- V2MnPd8, (100) film, about 13 Å thick (on the ordered crystal's own axes), with Ag for the outermost Pd: PBEsol+DMFT largest lasting moment of a d shell in the paramagnet 3.980 μB, largest instantaneous moment of a d shell 4.064 μB
- Mn3Cu3Se8 (R-3m): PBEsol+DMFT largest lasting moment of a d shell in the paramagnet 3.376 μB, largest instantaneous moment of a d shell 3.587 μB
- Cu2CdSnTe4 (I-42m), Co substituting for Cu, 1 in 8: PBEsol+DMFT largest lasting moment of a d shell in the paramagnet 1.916 μB, largest instantaneous moment of a d shell 1.989 μB
- TaRuP (Pnma), Ir_Ru, sublattice concentration 1/8: PBEsol+DMFT largest lasting moment of a d shell in the paramagnet 0.066 μB, largest instantaneous moment of a d shell 1.462 μB
- Co2PdNi (I-4m2), neutral V_Co (site 2 of 2), 32-atom host supercell: PBEsol+DMFT largest lasting moment of a d shell in the paramagnet 1.647 μB, largest instantaneous moment of a d shell 1.881 μB
- ScMnAsO (P4/nmm), Hf_Sc, sublattice concentration 1/8: PBEsol+DMFT largest lasting moment of a d shell in the paramagnet 1.988 μB, largest instantaneous moment of a d shell 2.660 μB
- VS2N3Br2 (P-1), neutral v_N (site 1 of 3), 32-atom host supercell: PBEsol+DMFT largest lasting moment of a d shell in the paramagnet 0.780 μB, largest instantaneous moment of a d shell 1.739 μB
- ScHfRhCo (F-43m): PBEsol+DMFT largest lasting moment of a d shell in the paramagnet 0.484 μB, largest instantaneous moment of a d shell 1.486 μB
- V2Si2O7 (Fd-3m): PBEsol+DMFT largest lasting moment of a d shell in the paramagnet 1.983 μB, largest instantaneous moment of a d shell 2.159 μB
- MnFeNiGa (F-43m): PBEsol+DMFT largest lasting moment of a d shell in the paramagnet 3.160 μB, largest instantaneous moment of a d shell 3.406 μB
- TiMn2Pt3 (Cmmm): PBEsol+DMFT (remark: not the ground state) largest lasting moment of a d shell in the paramagnet 3.801 μB, largest instantaneous moment of a d shell 3.918 μB
- Co4NiAl3 (Cmmm): PBEsol+DMFT largest lasting moment of a d shell in the paramagnet 0.258 μB, largest instantaneous moment of a d shell 1.369 μB, mass enhancement of the quasiparticles 1.665
- CrCo2In Heusler alloy: PBEsol+DMFT largest lasting moment of a d shell in the paramagnet 3.014 μB, largest instantaneous moment of a d shell 3.386 μB
- CoCuIn3(11-20) surface (P3m1), film thickness 4.4 Å: PBEsol+DMFT largest lasting moment of a d shell in the paramagnet 0.610 μB, largest instantaneous moment of a d shell 1.478 μB, mass enhancement of the quasiparticles 1.657
- iron monoboride (FeB) (Pnma): PBEsol+DMFT largest lasting moment of a d shell in the paramagnet 0.806 μB, largest instantaneous moment of a d shell 1.846 μB, mass enhancement of the quasiparticles 2.211
- CoNi2AuN (P4/mmm), Sn_Co, sublattice concentration 1/6: PBEsol+DMFT largest lasting moment of a d shell in the paramagnet 1.329 μB, largest instantaneous moment of a d shell 1.713 μB